{"compound": "initially bare Mo(100), after adsorbing 15.2 S per nm²", "system": "0.79 nm² cell", "method": "r2SCAN+rVV10", "remark": "a rebuilt layer, which a real surface needn't reach; from a provisional projection; r2SCAN+rVV10's magnetism here may be an artefact", "initial-state average ICOHP of the back bonds to Mo left unbroken, for surface Mo that gains 3 added S neighbors [eV]": -2.12, "ICOHP_avg,after of retained Mo–Mo back bonds for surface Mo coordinated by 3 added S [eV]": -1.32}